DFT results

Compound & Symmetry & System & Theory & Result \\
\hline
K$_4$Hf$_5$O$_{12}$ & P$\bar{3}$m1, no. 164 & - & r²SCAN & largest eigenvalue of κ$_{lat}$ (r2SCAN, phonon BTE, T = 300 K) 4.47 W/m-K \\
SrPd$_2$Au$_4$ & I4/mmm, no. 139 & - & r²SCAN & volume per atom 19 Å³ per atom \\
ScAl$_3$N$_4$ & Cm, no. 8 & - & r²SCAN & bulk elastic modulus 187 GPa \\
BaPtO3 & Pm-3m & - & r²SCAN & energy width ΔE of the transparent range above the lowest plasmon resonance 0.00 eV; spectral bandwidth of optical hyperbolicity 0.00 eV; metric chroma (C*) 19; CIELAB L* 63.7; redness (a*) 14; color coordinate b* 13 \\
Au$_2$InGa$_2$ & P6$_3$/mmc, no. 194 & - & r²SCAN & bulk elastic modulus 90 GPa \\
CaTi(BO$_3$)$_2$ & R$\bar{3}$, no. 148 & - & HSE06 & calculated VBM–CBM gap 5.0 eV \\
orthorhombic CaHfO3 & Pnma & (101) surface & r²SCAN+rVV10 & surface energy σ 1.6 J m⁻² \\
La3MgO & Pm-3m & - & r²SCAN & spectral bandwidth of optical hyperbolicity 0.00 eV; metric chroma (C*) 7; CIELAB L* 85.5; redness (a*) -2; color coordinate b* 6; minimum ħω_p over polarizations 4.38 eV \\
Cu$_2$SiTe$_2$S & Imm2, no. 44 & - & r²SCAN & calculated VBM–CBM gap 0.0 eV \\
half-Heusler YPdSb & F$\bar{4}$3m, no. 216 & - & r²SCAN & calculated density 7.41 g/cm^3; energy above the convex hull of competing phases -141 meV atom⁻¹; cohesive energy per atom 4.83 eV per atom \\
Zn3Al2S6 & R3 & - & r²SCAN & volume per atom 21 Å³ per atom \\
Cd$_3$Zn$_2$TeSe$_4$ & Imm2, no. 44 & - & phonons at Γ and the response to a field (r²SCAN+rVV10) & static dielectric constant used in AMSET 10.2; effective energy of the polar optical phonons 26 meV \\